- a-Hf₂₃.₃Si₁₀O₆₆.₇: r2SCAN+rVV10 (remark: a learned potential made the glass) Cahill-Pohl minimum thermal conductivity at 300 K 0.92 W/(m K), Cahill-Pohl minimum thermal conductivity at high temperature 1.0 W/(m K), longitudinal speed of sound 4.78 km/s, transverse speed of sound 2.59 km/s
- a-Si₂₈.₆Mg₇.₁O₆₄.₃: r2SCAN+rVV10 (remark: a learned potential made the glass) mean Born charge (Mg) 1.99 e, mean Born charge (O) -1.62 e, mean Born charge (Si) 3.15 e